When Ca2Ga2Al5 (space group P4/mmm) is calculated with r2SCAN, the permittivity at 633 nm (ε1) is -4.0 and the permittivity at 633 nm (ε2) is 42.